r2SCAN predicts that Sn4Ag2Au (#12) has a lattice constant a of 13.23 Å, a lattice constant b of 4.432 Å, a lattice constant c of 5.845 Å, a density of 8.980 g/cm³, a mean distance to the nearest neighbour of 2.824 Å and a β of the conventional cell of 106.8 °.